{"compound": "rhombohedral CrF3", "space_group": "R-3c, rhombohedral", "system": "start: r²SCAN", "method": "spin-polarised G0W0 from r²SCAN", "G0W0 quasiparticle energy of the lowest unoccupied d level measured from E_C (r2SCAN start) [eV]": 0.00}
{"compound": "trigonal Ni3O(OH)4", "space_group": "P-3m1, trigonal", "system": "start: r²SCAN", "method": "spin-polarised G0W0 from r²SCAN", "G0W0 quasiparticle energy of the lowest unoccupied d level measured from E_C (r2SCAN start) [eV]": 1.00}